| Crystal | Case | Theory | Remark | Result |
|---|---|---|---|---|
| amorphous multicomponent oxide with In, Ga and Zn cations in a mole ratio of 1:3:2 | Ga atom (bonded to 4 O; 3.55 Å from the defect) at interstitial H (charge -1; as H on metal; nearest metals Zn at 1.9 Å, In at 1.9 Å, Ga at 2.6 Å, In at 2.8 Å and Zn at 2.8 Å) | LAK on r2SCAN geometries | such values missed their lab check; a learned potential made the glass; usually not the lowest form at this charge; includes a lasting rearrangement of the glass | quadrupole coupling C_Q of ⁷¹Ga 33.4 MHz |
| a-InGaZnO₄ (cooling rate 270 K/ps) | Ga atom (bonded to 4 O; 3.32 Å from the defect) at interstitial H (charge -1; as a hydroxyl; nearest metals In at 2.5 Å, In at 2.5 Å, In at 2.8 Å, Zn at 2.8 Å and In at 3.0 Å) | LAK on r2SCAN geometries | such values missed their lab check; a learned potential made the glass; metals trap two of the electrons, and in HSE06 such forms are almost never as stable as charge +1 | quadrupole coupling C_Q of ⁷¹Ga 12.3 MHz |
| amorphous In-Ga-Zn oxide (In:Ga:Zn = 1:3:6) | Ga atom (neighbours O at 1.87, 1.94 and 1.94 Å; H at 1.59 Å; nearest metal Zn at 2.81 Å; 1.59 Å from the defect) at interstitial H (charge -1; as H on metal; nearest metals Ga at 1.6 Å, Ga at 2.3 Å, Zn at 2.6 Å, Zn at 3.1 Å and Zn at 3.3 Å) | HSE06 on r2SCAN geometries | such values missed their lab check; a learned potential made the glass; usually not the lowest form at this charge | quadrupole coupling C_Q of ⁷¹Ga 22.4 MHz; field-gradient asymmetry η 0.14 |
| amorphous Ga2O3 | Ga atom (bonded to 4 O at 1.83 to 1.94 Å), defect-free, quenched sample 3 | r2SCAN with semicore states | such values missed their lab check; a learned potential made the glass | quadrupole coupling C_Q of ⁷¹Ga 23.9 MHz |
| amorphous multicomponent oxide with In, Ga and Zn cations in a mole ratio of 1:1:4 | Ga atom (bonded to 4 O; 3.97 Å from the defect) at an O vacancy (charge +2; the missing O was bonded to 1 In, 1 Ga and 1 Zn; nearest metals Ga at 1.9 Å, In at 2.1 Å, Zn at 2.3 Å, Zn at 3.2 Å and Zn at 3.3 Å) | r²SCAN | such values missed their lab check; a learned potential made the glass; includes a lasting rearrangement of the glass | quadrupole coupling C_Q of ⁷¹Ga -14.4 MHz; field-gradient asymmetry η 0.80 |
| amorphous multicomponent oxide with In, Ga and Zn cations in a mole ratio of 2:1:1 | Ga atom (bonded to 4 O at 1.85 to 1.89 Å), quenched sample no. 3, free of defects | HSE06 on r2SCAN geometries | such values missed their lab check; a learned potential made the glass | quadrupole coupling C_Q of ⁷¹Ga -8.7 MHz |
| amorphous Ga-Zn oxide (Ga:Zn = 5:1) | Ga atom (bonded to 4 O; 3.96 Å from the defect) at an O vacancy (charge 0; the missing O was bonded to 3 Ga; nearest metals Ga at 1.4 Å, Ga at 1.5 Å, Ga at 2.1 Å, Ga at 3.2 Å and Ga at 3.3 Å) | r²SCAN | such values missed their lab check; a learned potential made the glass | quadrupole coupling C_Q of ⁷¹Ga -9.1 MHz; field-gradient asymmetry η 0.86 |
| amorphous In-Ga-O with In:Ga = 1:1 | Ga atom (bonded to 4 O at 1.80 to 1.91 Å) (the lower in coupling of 2 such), quenched sample no. 1, free of defects | LAK on r2SCAN geometries | such values missed their lab check; a learned potential made the glass | quadrupole coupling C_Q of ⁷¹Ga -19.3 MHz |
| amorphous multicomponent oxide with In, Ga and Zn cations in a mole ratio of 3:1:2 | Ga atom (bonded to 4 O; 3.95 Å from the defect) at an O vacancy (charge +2; the missing O was bonded to 3 In; nearest metals In at 2.1 Å, In at 2.2 Å, In at 2.6 Å, In at 2.7 Å and Zn at 3.6 Å) | LAK on r2SCAN geometries | such values missed their lab check; a learned potential made the glass | quadrupole coupling C_Q of ⁷¹Ga -18.1 MHz |
| amorphous In-Ga-O with In:Ga = 1:5 | Ga atom (with a share of the trapped electrons; neighbours O at 1.90, 1.90 and 1.92 Å; nearest metal Ga at 2.56 Å; 1.35 Å from the defect) at an O vacancy (charge 0; the missing O was bonded to 4 Ga; nearest metals Ga at 1.3 Å, Ga at 1.6 Å, Ga at 2.3 Å, Ga at 2.3 Å and Ga at 3.4 Å) | r²SCAN | such values missed their lab check; a learned potential made the glass; the sign means little, as η is near 1 | quadrupole coupling C_Q of ⁷¹Ga 20.1 MHz; field-gradient asymmetry η 0.98 |
| amorphous multicomponent oxide with In, Ga and Zn cations in a mole ratio of 1:4:1 | Ga atom (bonded to 4 O; 3.37 Å from the defect) at an O vacancy holding one H (charge -1; as H on metal; the missing O was bonded to 3 Ga; nearest metals Ga at 1.5 Å, Ga at 1.6 Å, Ga at 2.1 Å, Ga at 2.7 Å and Ga at 3.4 Å) | r²SCAN | such values missed their lab check; a learned potential made the glass; metals trap two of the electrons, and in HSE06 such forms are almost never as stable as charge +1 | quadrupole coupling C_Q of ⁷¹Ga -17.6 MHz; field-gradient asymmetry η 0.35 |
| amorphous In-Ga-Zn oxide (In:Ga:Zn = 2:3:1) | Ga atom (bonded to 4 O at 1.82 to 1.88 Å), defect-free, quenched sample 2 | LAK on r2SCAN geometries | such values missed their lab check; a learned potential made the glass | quadrupole coupling C_Q of ⁷¹Ga 15.5 MHz |